{"compound": "V3W5", "space_group": "Im-3m", "method": "HSE06", "formation enthalpy [eV atom⁻¹]": -0.09}
{"compound": "Al5PtTi", "space_group": "P4/mmm", "method": "SevenNet-0 (machine-learned potential)", "formation enthalpy [eV atom⁻¹]": -0.61}
{"compound": "CaZn2Al2Se6", "space_group": "P1", "method": "PBEsol", "formation enthalpy [eV atom⁻¹]": -0.91}
{"compound": "Ta2N", "space_group": "P6_3/mmc", "method": "r2SCAN", "formation enthalpy [eV atom⁻¹]": -0.79, "measured": "Ta2N (phase not stated): formation enthalpy -65 kcal/mol (298 K)"}
{"compound": "RhRbS2", "space_group": "R-3m", "method": "LDA", "formation enthalpy [eV atom⁻¹]": -1.03}
{"compound": "Ru2LaGeAs", "space_group": "I4mm", "method": "r2SCAN+SOC", "formation enthalpy [eV atom⁻¹]": -0.83}
{"compound": "GaNiPdBa", "space_group": "R3m", "method": "PBEsol", "formation enthalpy [eV atom⁻¹]": -0.47}
{"compound": "Hg3S2Se", "space_group": "R3m", "method": "PBEsol", "formation enthalpy [eV atom⁻¹]": -0.19}
{"compound": "TaLi5O5", "space_group": "C2/m", "method": "HSE06", "formation enthalpy [eV atom⁻¹]": -2.42}
{"compound": "BiScS3", "space_group": "R3c", "method": "BLYP", "formation enthalpy [eV atom⁻¹]": -1.26}
{"compound": "InTi4C2As", "space_group": "P-6m2", "method": "r2SCAN", "formation enthalpy [eV atom⁻¹]": -0.93}
{"compound": "Ti2VGeSi5", "space_group": "C2", "method": "HSE06", "formation enthalpy [eV atom⁻¹]": -0.51}